DFT results

interstitial H in amorphous InGaZnO4 (cooled at 3 K/ps), 168-atom sample no. 3 | r2SCAN (remark: a learned potential made the glass; not checked against measurements) | mean energy over all O sites, relative to the most stable form found (charge +1) 0.69 eV | standard deviation of the energy over all O sites (charge +1) 0.41 eV
low-cristobalite SiO2(101) (single-silanol coverage: 4.9 nm⁻²), band of the bend of OH bonded to Si (mixed with the motion of the slab's own bonds; Si-O stretch of OH bonded to Si; the higher in wavenumber of 2 such; 4 modes per cell) at the reacting site before the step O-H* + Hf(OMe)4 → O-Hf(OMe)3* + MeOH, slab model with a cell area of 1.6 nm² | r²SCAN+rVV10 (remark: such values missed their lab check in r2SCAN+rVV10) | harmonic wavenumber of the band's lowest mode 947 cm-1 | harmonic wavenumber of the band's highest mode 982 cm-1 | harmonic wavenumber (as seen by a field normal to the surface) 949 cm-1 | harmonic wavenumber (as seen by a field parallel to the surface) 968 cm-1
diamond cubic Si, vanadium interstitial defect, defect density 1e20 cm-3, +2 charge state, 3 unpaired spins, electron-phonon scattering not included | HSE06 (partly with r²SCAN force constants) + T-matrix and Boltzmann transport (remark: the same calculation in r2SCAN missed its lab check on dopants that give free carriers; leaves out scattering by the defect's spin or reorientation) | mean phonon-defect scattering rate (1 THz) 0.11 ns⁻¹ | mean phonon-defect scattering rate (1.5 THz) 0.62 ns⁻¹ | mean phonon-defect scattering rate (2 THz) 2.3 ns⁻¹ | mean phonon-defect scattering rate (3 THz) 17 ns⁻¹ | mean phonon-defect scattering rate (4 THz) 58 ns⁻¹ | mean phonon-defect scattering rate (6 THz) 120 ns⁻¹
H/Ru(0001) (1 ML, fcc hollow), C atom (bonded to H and 2 N; C-N 1.32 to 1.34 Å) of intact adsorbed 1,2,4-triazole, coverage = 0.99/nm2 | RPBE ΔSCF on r²SCAN+rVV10 geometries (remark: its lab check passed, but had no case like this; a charge-transfer final state, so the main line may lie higher) | core-level C 1s binding energy (from the Fermi level, calibrated to one measured line) 286.28 eV
clean Mo(110) surface, reaction MoO2Cl2 → MoO2Cl* + Cl* at a full inhibitor layer of N,N-dimethylaniline (bound by PhNMe2 → C8H10N* + ½ H2; 2.0 per nm²), less one molecule per cell,, 1.54 nm² periodic slab model | r²SCAN+rVV10 (remark: not checked against measurements; a lower path may exist; its electronic state is in doubt; the top may be a constrained point on the way into the layer) | transition-state energy (relative to the separated reactants) -0.88 eV
pristine (-111) facet of monoclinic-phase HfO2, ordered monolayer of the alcohol C8H18O (R-OH → RO* + H*, R = octyl, H* on a surface anion) | rev-vdW-DF2 (remark: this kind of calculation missed its lab check; at one density or more, protons moved, so the layer isn't quite the equation's product) | packing density with the lowest energy per molecule (out of 2.29 and 4.58) 2.29 molecules/nm²
reaction Rh(MeCp)(chd)(g) → Rh(s) + cyclo[C(CH2)CHCHCHCH](g) + C6H6(g) + 3/2 H2(g), chd: 1,3-cyclohexadiene | ωB97M-V with measured sublimation enthalpies (remark: this method missed its lab check) | reaction enthalpy at 298 K 0.63 eV